* antifluorite Rb2Te in Fm-3m: r2SCAN+rVV10 net magnetic moment μ 0.00 μB/atom